Within RPBE on r²SCAN geometries, one impact of a neutral 25 eV Ar atom on F-exchanged β-Si3N4(0001) (6.0 NH2 and 6.0 NH per nm², 4.0 NH2→F exchanges per nm²) (incident along the normal, on a line that passes 1.43 Å from F 0.2 Å below the top and 1.64 Å from H 0.8 Å below the top, slab at 0 K, at the moment of the greatest force on the projectile) (remark: not checked against measurements; one trajectory, not a mean) is found to have an E_pot relative to the resting slab plus the isolated projectile of 12.11 eV.
One impact of a neutral 25 eV Ar atom on p(2×2) asymmetric-dimer model of clean Si(100) (incident at 55° from the normal, on a line that passes 0.80 Å from Si at the top and 1.31 Å from Si 1.4 Å below the top, slab at 0 K, at the moment of the greatest force on the projectile) was studied in PBEsol on r²SCAN geometries (remark: not checked against measurements; one trajectory, not a mean), where its E_pot relative to the resting slab plus the isolated projectile equals 6.56 eV.
One impact of a neutral 25 eV Ar atom on α-quartz SiO2(0001) with 9.7 geminal silanols per nm², after adding 2.8 HF per nm² (incident along the normal, on a line that passes 1.49 Å from H 2.4 Å above the top and 1.65 Å from O 1.6 Å above the top, slab at 0 K, at the moment of the greatest force on the projectile) was studied in r²SCAN (remark: not checked against measurements; one trajectory, not a mean), where its E_pot relative to the resting slab plus the isolated projectile equals 9.17 eV.
One impact of a neutral 80 eV Ar atom on graphite(0001) surface (incident along the normal, aimed at a point 0.1 Å from the middle of the widest gap between the top atoms, on a line that passes 1.32 Å from C at the top and 1.36 Å from C at the top, slab at 0 K, at the moment of the greatest force on the projectile) was studied in r²SCAN (remark: not checked against measurements; one trajectory, not a mean), where its E_pot relative to the resting slab plus the isolated projectile equals 28.44 eV.
Within r²SCAN+rVV10 on r²SCAN geometries, one impact of a neutral 5 eV Cl atom on clean TiN(100) surface (incident along the normal, aimed at a point 0.1 Å from the highest Ti atom, on a line that passes 0.10 Å from Ti 0.2 Å below the top and 0.10 Å from N 2.2 Å below the top, slab at 0 K, at the moment of the greatest force on the projectile) (remark: not checked against measurements; one trajectory, not a mean) is found to have an E_pot relative to the resting slab plus the isolated projectile of 3.01 eV.
Within r²SCAN, one impact of a neutral 35 eV Ar atom on GaN (0001) bearing three Cl atoms for each four Ga atoms of the top layer (incident along the normal, on a line that passes 1.42 Å from Cl 1.8 Å above the top and 0.16 Å from Ga 0.1 Å below the top, slab at 0 K, at the moment of the greatest force on the projectile) (remark: not checked against measurements; one trajectory, not a mean) is found to have an E_pot relative to the resting slab plus the isolated projectile of 14.53 eV.
Within RPBE on r²SCAN geometries, one impact of a neutral 25 eV Ne atom on pristine W(110) (incident along the normal, aimed at a point 0.1 Å from the highest W atom, on a line that passes 0.10 Å from W at the top and 1.48 Å from W 2.1 Å below the top, slab at 0 K, at the moment of the greatest force on the projectile) (remark: not checked against measurements; one trajectory, not a mean) is found to have an E_pot relative to the resting slab plus the isolated projectile of 23.43 eV.